{"compound": "ruthenium substituted for molybdenum at the (114)[1-10] symmetrical tilt grain boundary in C11b-structured MoSi2", "system": "replacing Mo at the most compressed boundary site, coverage of one solute atom per 0.81 nm²", "method": "r2SCAN", "remark": "not checked against measurements", "E_seg vs. substitutional solute in bulk MoSi2 (E_seg < 0: segregation favored) [eV]": -0.18}